{"compound": "AlCu2O4Rh", "space_group": "P-3m1", "method": "r2SCAN+U", "shear modulus of elasticity [GPa]": 60, "modulus of elasticity in tension [GPa]": 161}
{"compound": "Ca6N14Ta7", "space_group": "R-3", "method": "GGA-PBEsol", "volumetric mass density [g cm⁻³]": 8.63, "electronic DOS g(EF) [per eV per atom]": 0.27}
{"compound": "Sc3ZrRh4AsTe3", "space_group": "P-43m", "method": "r²SCAN", "computed smallest direct gap [eV]": 1.01}
{"compound": "AlSb", "space_group": "F-43m", "system": "temperature: 300", "expt.": "thermal conductivity 60 W/(m K) (sphalerite, 300 K)", "method": "Boltzmann equation in r2SCAN+rVV10", "direction-averaged lattice thermal conductivity κL at 300 K from dispersion-corrected r2SCAN [W/m-K]": 56.1, "smallest principal value of the lattice thermal conductivity tensor at 300 K from the Boltzmann transport equation with r²SCAN [W/m-K]": 56.14, "κL anisotropy (max/min) at 300 K from the r²SCAN phonon BTE": 1.00, "mean relative spectral width of the phonon modes at 300 K from Boltzmann transport theory at the r²SCAN level [%]": 0.18, "off-diagonal share of the lattice thermal conductivity at 300 K from r2SCAN Boltzmann transport [%]": 0.57}